First-principles data

According to r2SCAN meta-GGA, MgIrCuIn in F-43m has a reflectance dip wavelength of 460 nm and a reflectance at the dip minimum of 40 %.

At the r²SCAN+U level, BaMgNiF$_7$ in P2$_1$/c, no. 14 shows a shortest Ni–F distance of 1.76 Å, a shortest Mg–F distance of 1.89 Å and a shortest Ba–F distance of 2.58 Å.

At the r2SCAN meta-GGA level, MnZn$_6$Ga in Amm2, no. 38 shows a total magnetic moment per atom of 0.0 μB per atom.

According to r²SCAN+rVV10, Ba2YMnS5 in Cmc21 has a shear elastic modulus of 22.6 GPa, an elastic modulus (E) of 58.1 GPa, a transverse contraction ratio of 0.29, a crystal density of 4.13 g/cm³, a bulk modulus of elasticity of 43.4 GPa and an elastic anisotropy (universal index) of 1.1.

At the r²SCAN+U level, NiScTeO$_6$ in P4$_2$nm, no. 102 shows a K$_0$ of 168 GPa.

According to HSE06 hybrid DFT, Cs$_2$MgBr$_3$Cl in Immm, no. 71 has a calculated E$_g$ (direct) of 5.46 eV and a bandgap calculated with spin–orbit coupling (SOC) of 5.26 eV.

According to r²SCAN+rVV10, C15H10N4O2 in P-1 has a conduction-band density-of-states effective mass of 5.5 m_0, an electron effective density of states (Nc) at 300 K of 3.2e+20 cm⁻³, an energy separation to the next conduction band of 0.41 eV, a hole effective mass m$_h$* of 5.6 m_0, a m$_h$* (DOS) of 9.0 m_0 and a VB effective density of states at 300 K of 6.7e+20 cm⁻³.

According to r²SCAN+U+rVV10, Cs$_2$CuBr$_2$Cl$_2$ in Cmce, no. 64 has a 5p orbital population per Cs atom (occupied states) of 6.0, an occupied Cs 5p band center relative to the valence band maximum of -6.51 eV, a 3d orbital population per Cu atom (occupied states) of 9.4, an occupied Cu 3d band center relative to the valence band maximum of -3.26 eV, a 4p orbital population per Br atom (occupied states) of 5.6 and an occupied Br 4p band center relative to the valence band maximum of -1.12 eV.